H at the Σ11 (113)[1-10] symmetric tilt grain boundary in fcc Cu, interstitial, 4.72 solute atoms/nm² by r2SCAN meta-GGA => shortest H-Cu distance 1.76 Å, Bader charge of the H solute -0.27 e, expansion normal to the boundary, relative to the clean one 0.08 Å